YRhIrGe2 in No. 119 / r2SCAN / interband contribution to ε2 at 0.5 eV: 34 / interband contribution to ε2 at 0.75 eV: 34 / interband contribution to ε2 at 1 eV: 25 / interband contribution to ε2 at 1.25 eV: 22 / interband contribution to ε2 at 1.5 eV: 18 / interband contribution to ε2 at 2 eV: 15
BaNiRhSn2 in No. 119 / r2SCAN / bare Drude plasma energy: 4.28 eV / minimum unscreened plasma energy over polarizations: 3.69 eV / lowest bulk plasmon energy: 11.51 eV / fraction of incident sunlight absorbed by an opaque specimen: 47 % / fraction of daylight transmitted by a 10-nm-thick film: 37 % / hyperbolic spectral bandwidth Δ(ħω): 0.00 eV
ZnIn2Se2S2 in P1 / r2SCAN+rVV10 / centroid of the occupied Se 4p PDOS (E_VBM = 0): -2.11 eV / number of electrons in occupied 3p states per S atom: 4.8 / centroid of the occupied S 3p PDOS (E_VBM = 0): -2.44 eV
HoIr in No. 221 / r2SCAN / magnitude of the Ir spin magnetic moment with spin-orbit coupling, excluding 4f moments: 0.23 μ_B